Computed values

Task: estimate the r2SCAN result for ZnBe4O5 (space group Cmc21).
Answer: net spin moment 0.0 μ_B/atom

Q: What does r²SCANh give for K2CuV2O8 (space group P21) (remark: the magnetic order is undecided)?
A: The net spin moment is 0.1 μ_B/atom.

Q: What does r²SCAN+rVV10 give for CdCuLiSiSe4 (space group #7)?
A: The net spin moment is 0.0 μ_B/atom.

Task: estimate the r2SCAN result for Co2Ni8Pt5 (space group C2/m).
Answer: net spin moment 0.8 μ_B/atom

Task: estimate the r2SCAN result for TbCeSe3 (space group #62) (remark: 4f moments left out; the magnetic order is undecided).
Answer: net spin moment 0.2 μ_B/atom

Task: estimate the r2SCAN result for MgRe2N4 (space group P-3m1).
Answer: net spin moment 0.0 μ_B/atom

Task: estimate the r²SCAN+rVV10 result for KSi3P2 (space group #12).
Answer: net spin moment 0.0 μ_B/atom

Q: What does r2SCAN give for Ni6MoNb (space group #187)?
A: The net spin moment is 0.0 μ_B/atom.